Computed values

orthorhombic ordered Hf0.5Zr0.5O2 (#65), [100]–[001] shear strain: +1.5% by r2SCAN => mh* (harmonic average over directions) 1.938 m0, ΔE vs. the undeformed cell 0.980 meV per atom, τ_shear 1.652 GPa
rhombohedral CdPb3Se4 (#166) by GFN1-xTB (tight binding) => bulk modulus B 73 GPa